Simulation summary

| Compound | Space group | System | Method | Remark | γ_surf [J m⁻²] |
|---|---|---|---|---|---|
| RaY2O2 | I4/mmm | (1 0 3) surface | r²SCAN+rVV10 | - | 0.70 |
| PtInGe | P4/nmm | (101) surface | DFT-r2SCAN | - | 0.81 |
| SrPdPtAs2 | P2_1/c | (0 0 1) surface | r²SCAN+rVV10 | - | 0.88 |
| TaMo2Be2 | P4/mbm | (3 0 1) surface | DFT-r2SCAN | - | 3.55 |
| wurtsalt ZnZrN2 | P3m1 | (10-13) surface | r²SCAN+rVV10 | may be polar | 1.88 |
| hexagonal GdInO3 | - | (21-30) surface | DFT-r2SCAN | - | 1.12 |
| Fe5Pt | Cmmm | (0 1 0) surface | DFT-r2SCAN | - | 2.55 |
| ZnHfN2 | Pna2_1 | (1 1 0) surface | DFT-r2SCAN | may be polar | 1.80 |